First-principles data

DFT-PBEsol run on Os2P3C [Pmn2_1], at a pressure of 8 GPa finished: density of states within about 0.4 eV of the Fermi level = 0.327 states/eV per atom
DFT (LDA) run on Si3Ge8C [Pm] finished: energy of formation = 0.20 eV per atom
DFT-PBE run on Hf2Ti3N5 [I4/mmm], +3.6% uniaxial strain along [001] finished: mean transverse strain = -0.603 %
r2SCAN+rVV10 run on BiIr2NbS8 [Pmn2_1] (remark: doubtful: the gap is so narrow that the bands may be crossed or inverted) finished: computed smallest direct gap = 0.383 eV